- (100) TiCoPtGa surface (I-4m2), t_film = 7.7 Å: SCAN+rVV10 calculated E_gap 0.00 eV
- Sc3MnAl3Si2 (P31m): r²SCAN (remark: not the ground state) lattice parameter a 6.605 Å, cell length c 4.037 Å
- Ag5ZnSb (P4/mmm): MGGAC electronic density of states near the Fermi level (within about 0.4 eV) 0.351 states/eV per atom
- In5AlP5As (Cm), neutral oxygen at an interstitial site, cell size N_atoms = 36: HSE06 greatest distance moved by any host atom 0.492 Å
- K3Au3As2 (R-3m), neutral arsenic monovacancy, 32-atom cell, chemical potentials of the pure elements: HSE06 (remark: doubtful: it includes the strain energy of another functional's geometry) E_f 2.56 eV
- Co3Ag (P-6m2), (11-20) surface, 6.4 Å film: HSE06 vacuum work function 4.08 eV
- (11-20) AlGeP surface (P3m1), t_film = 7.8 Å: r²SCAN mean distance to the closest neighbouring atom 2.350 Å, slab thickness between the outermost nuclei 6.735 Å, minimum interatomic distance 2.295 Å
- Y3NiIn2Ga3 (P-62m), (10-10) surface, 6.1 Å film: r²SCAN surface formation energy 1.02 J/m^2
- MgY2Ag5 (I4/mmm), neutral Ag-on-Mg antisite, 32-atom cell: PBEsol electronic density of states near the Fermi level (within about 0.4 eV) 0.538 states/eV per atom
- (010) Ti4W surface (P2_1/m), t_film = 9.1 Å: rev-vdW-DF2 vacuum work function 4.47 eV
- MgZrPdZn (F-43m): r²SCAN ΔEf -0.51 eV atom⁻¹
- Ca4Pd3Zn (Pmm2): MACE-MPA-0 (machine-learned potential) volume per atom 24.7 A^3/atom
- (11-20) Cs2KI3 surface (P-3m1), t_film = 7.9 Å: HSE12s conduction band minimum below the vacuum level 1.57 eV
- Sr3SiO5 (P4/ncc), strontium-site iridium (6-fold site), site fraction 1/12: LDA (remark: doubtful: it includes the strain energy of another functional's geometry) ΔE_sub 7.84 eV
- KAt (Fm-3m), neutral hydrogen at an interstitial site, cell size N_atoms = 32: PBEsol+SOC total spin moment ms of the cell 0.956 μ_B, maximum magnitude of the site-projected orbital moment 0.020 μ_B
- AlVO4 (Cmcm), (110) surface, 9.1 Å film: HSE06 conduction band minimum below the vacuum level 6.05 eV